First-principles data

When Sr2Si(001) grown on K3P(0001) is calculated with r²SCAN+rVV10, the work of separation is 0.53 J/m², the shortest distance across is 3.09 Å and the interface dipole is 1.11 eV. We ran r²SCAN+rVV10 with HSE06 band edges on Rb2Se3(010) covered by Cr3C2(001) (remark: this method failed a lab check: a barrier's change between two metals on one substrate) and found that its electron barrier is 0.39 eV and its hole barrier is 1.15 eV. When Fm-3m CaF2(110) on Im-3m Ta(110) is calculated with r²SCAN+rVV10 (remark: this method missed its lab check), the static permittivity of the film's bulk crystal along the normal is 7.05 and the electronic permittivity of the film's bulk crystal along the normal is 2.20. When Pnma PtSi(101) on Fm-3m Ir2P(110) is calculated with r²SCAN+rVV10, the work of separation is 3.65 J/m², the shortest distance across is 2.33 Å and the contact potential is -0.07 eV. We ran r²SCAN+rVV10 with HSE06 band edges on monolayer α-In2Se3 (tetrahedral In down) on ZrTe2 (remark: this method failed a lab check: a barrier's change between two contacts, against spectra) and found that its electron barrier is 1.038 eV and its hole barrier is 0.499 eV. We ran r²SCAN+rVV10 with HSE06 band edges on RuGe(100) covered by V2B3(010) (remark: this method failed a lab check: a barrier's change between two metals on one substrate) and found that its electron barrier is 0.35 eV and its hole barrier is 0.20 eV. When YOF(0001) covered by Co(0001) is calculated with r²SCAN+rVV10, the spacing is 2.32 Å. When amorphous Si3N4 on GaN(000-1) is calculated with r²SCAN with dielectric-dependent hybrid r²SCAN band edges (remark: this method missed its lab check), the hole barrier is 0.14 eV and the photoemission threshold is 4.67 eV. Experimentally, the interface of GaN with Si3N4 has a valence band offset of 0.4 eV (Si3N4's edge is the higher, (0001) face, type II alignment, GaN (0001) surface, photoemission). When NaHF2(01-12) grown on tetragonal BaTiO3(110) is calculated with r²SCAN+rVV10, the work of separation is 0.81 J/m², the shortest distance across is 2.13 Å and the interface dipole is -1.51 eV. When the junction between Ge and AlAs0.8125P0.125Sb0.0625 on Ge(110) is calculated with HSE06 with spin–orbit coupling, the hole barrier from the first layer into the second is 1.135 eV, the calculated first layer's gap is 0.716 eV and the calculated second layer's gap is 1.792 eV. When I4/mmm Y2BiO2(101) on P2/c GdTaO4(001) is calculated with r²SCAN+rVV10 with HSE06 band edges (remark: this method failed a lab check: a barrier's change between two metals on one substrate; 4f levels left out), the electron barrier is 0.43 eV and the hole barrier is 5.17 eV. When polar orthorhombic hafnia-structured ZrO2(110) covered by Cu3Au(111) is calculated with r²SCAN+rVV10 with HSE06 band edges, the electron barrier is 2.47 eV. We ran dielectric-dependent PBE0 on amorphous Hf0.3Ti0.7O2 deposited on InP (remark: a learned potential made the glass; this method failed its lab check) and found that its calculated insulator gap is 4.917 eV. When Pm-3m LaZn(100) on Pnma TaVO5(100) is calculated with r²SCAN+rVV10, the shortest distance across is 2.05 Å and the interface dipole is -3.12 eV. When P-3m1 La2O3(0001) on R-3m BaSiF6(11-20) is calculated with r²SCAN+rVV10, the work of separation is 0.75 J/m², the shortest distance across is 2.49 Å and the interface dipole is -0.53 eV. We ran r²SCAN with HSE06 band edges on RhSi on Si(111), with segregated C (remark: this method failed its lab check) and found that its electron barrier is 0.70 eV and its hole barrier is 0.42 eV. When P-3m1 Ta2C(0001) on P63/mmc BN(0001) is calculated with r²SCAN+rVV10 with HSE06 band edges (remark: this method failed a lab check: a barrier's change between two metals on one substrate), the electron barrier is 2.61 eV and the hole barrier is 2.91 eV. We ran r2SCAN meta-GGA on ScGe on H-terminated diamond(110) and found that its interface energy is 0.15 J/m². We ran r²SCAN+rVV10 with HSE06 band edges on a SrTiO3(110)/AlInP2(100) [zincblende (110)] junction and found that its valence offset (film less substrate) is -3.15 eV and its conduction offset (film less substrate) is -2.00 eV. We ran r²SCAN+rVV10 on SrO2(001) grown on hexagonal MoTe2(0001) and found that its work of separation is 0.37 J/m², its shortest distance across is 3.04 Å and its interface dipole is -0.22 eV. When the crystalline Au3Ru/amorphous Al2O3 interface, with 2 interfacial O atoms per nm² is calculated with r2SCAN meta-GGA (remark: a learned potential made the glass; this method failed its lab check), the effective work function is 5.696 eV. When a film of Nb3Ga on CdZnTe2(001) is calculated with r²SCAN with HSE06 band edges (remark: this method failed its lab check), the electron barrier is 0.78 eV and the hole barrier is 0.70 eV. When substitutional W on the Ti site at the TiSi(001)/Si(111) interface (incorporated dose: 0.49x10^14 at/cm2) is calculated with r2SCAN meta-GGA (remark: the contact is strongly strained; an idealized interface; this method failed its lab check), the segregation energy (from the interior of TiSi) is -0.20 eV. When a SnSe2(0001)/RbNdS2(10-14) junction is calculated with r²SCAN+rVV10 with HSE06 band edges (remark: 4f levels left out), the valence offset (film less substrate) is -0.62 eV and the conduction offset (film less substrate) is -2.43 eV.